r2SCAN gives a Fe substitutional on Cd in rock-salt cadmium sulfide in Fm-3m, no. 225 (1 in 27) (remark: doubtful) a substitution energy of 1.10 eV.
MS1 predicts that S substituting for Br (next to 2 Tl) in Cs2Tl3Br5 in C2/m (1 in 15) has a net spin moment of the cell of 0.999 μB and a largest spin moment on one atom of 0.321 μB.